Computed values

formula  space group  system  theory  d(Na–O) for the 5th–6th nearest O atoms [Å]  bond-stretching force constant k between Na and its 5th through 6th closest O atoms [eV/Å²]
β-Ga₂O₃  C2/m  sodium at the gallium position (Na_Ga), charge state -2, on the octahedral gallium site  HSE06  2.28  1.6